DFT results

Formula & Space group & Case & Method & Remark & Result \\
\hline
Ho$_{2}$Pt$_{5}$Si$_{2}$ (holmium platinum silicide) & P4/mmm, no. 123 & - & r2SCAN, for the best-conducting or the mean polarisation & above a zero of ε1 at 0.41 eV that is too damped to count & lowest plasmon energy for the most conductive or the average polarisation 14.56 eV \\
Ba$_{3}$In$_{2}$O$_{6}$ (barium indium oxide) & I4/mmm, no. 139 & (110) facet & r2SCAN+rVV10 & - & surface formation energy 1.12 J m-2 \\
Tl$_{2}$Cu$_{2}$SnS$_{4}$ (thallium copper tin sulfide) & Ibam, no. 72 & - & strained cells' stresses (r2SCAN+rVV10) & - & AMSET input longitudinal modulus 62 GPa \\
cubic Pb$_{2}$MgTeO$_{6}$ & - & - & DFT (r2SCAN) & - & bulk modulus B 136 GPa \\
Ca3VO6 & Cmc21 & - & derived from displacements and Berry phases for the dielectric response (r2SCAN) & - & average polar-mode frequency ⟨ω⟩ 203 1/cm \\
ordered GaAs$_{0.75}$P$_{0.25}$ & P$\bar{4}$3m, no. 215 & (311) facet & r2SCAN+rVV10 & - & surface formation energy 1.09 J m-2 \\
Na$_{3}$RhF$_{6}$ (sodium rhodium fluoride) & Fm$\bar{3}$m, no. 225 & - & r2SCAN+rVV10 & - & magnetic moment per atom 0.00 μB/atom \\
CdSiAsP & Cc & (20-1) surface & DFT (r2SCAN) & - & surface formation energy 0.71 J m-2 \\
Hf-Ti-Bi compound HfTi$_{4}$Bi$_{4}$ & I4/m, no. 87 & - & DFT (r2SCAN) & - & bulk modulus B 54 GPa \\
BiCoO(AsO$_{4}$) & P$\bar{1}$, no. 2 & - & r2SCAN+U & - & elastic shear modulus 32 GPa; Young's modulus E 83 GPa \\
ZnCN$_{2}$ & I$\bar{4}$2d, no. 122 & - & Boltzmann equation in r2SCAN & - & off-diagonal share of the lattice thermal conductivity at 300 K from r2SCAN Boltzmann transport 7.37 %; ratio of largest to smallest principal lattice thermal conductivity at 300 K from the phonon Boltzmann equation at the r²SCAN level 1.20; lattice thermal conductivity along the least conductive direction at 300 K (BTE, r2SCAN) 5.95 W/m·K; mean ratio of phonon line width to phonon frequency at 300 K (DFT-BTE, r2SCAN) 2.37 %; orientationally averaged κ$_{lat}$ at 300 K from r2SCAN 6.3 W/m·K \\
NaErTi$_{2}$O$_{6}$ (sodium erbium titanium oxide) & Pmc2$_{1}$, no. 26 & - & r2SCAN+rVV10 & - & highest piezoelectric coupling k² for thickness-longitudinal vibration 16.6 %; largest d$_{33}$ over all crystal orientations 21.6 pC/N; largest e$_{33}$ over all crystal orientations 4.47 C/m²; max. clamped-film piezoelectric constant e31,f 2.59 C/m²; maximum piezoelectric voltage constant g$_{33}$ 45.1 mV m/N; (e$_{31}$,f²/ε)_max 14.0 GPa \\
Ag$_{3}$Sn$_{2}$Si$_{3}$P$_{6}$ & I$\bar{4}$3m, no. 217 & - & hybrid DFT (HSE06) & - & calculated E$_{g}$^dir 0.56 eV \\
Li-Ga compound Li$_{2}$Ga$_{7}$ & R3m, no. 160 & - & DFT (r2SCAN) & - & magnetic moment per atom 0.00 μB/atom \\
Rh-Pt compound Rh$_{13}$Pt$_{3}$ & Amm2, no. 38 & - & DFT (r2SCAN) & - & magnetic moment per atom 0.00 μB/atom \\
Cu2 Er1 Ga2 & #139 & - & DFT (r2SCAN) & - & mass density 8.69 g/cm³; signed distance to the hull of all other phases (positive above) 21 meV atom⁻¹; total DOS at the Fermi energy 0.45 per eV per atom \\